First-principles data

Calculations on perovskite BaTiO3 with 1 Y for Ti and 1 Nb for Ti in 8 formula units (lowest arrangement found, stress-free, space group Cm, pseudocubic axes a ≤ b ≤ c) with GGA-PBEsol (remark: not checked against measurements) yield a length of lattice vector a of 4.035 angstrom, a lattice constant b of 4.035 angstrom, a c lattice parameter of 4.112 angstrom, a volume per f.u. of 66.95 Å^3, an average bond angle at anions shared by neighboring octahedra of 171.1 ° and a maximum absolute deviation of the lattice angles α, β, γ from 90° of 0.2 °.